First-principles data

formula, symmetry, theory, formation energy [eV per atom]
RuNiAgAl2, "I4mm, no. 107", PET-OMat-S (machine-learned potential), -0.42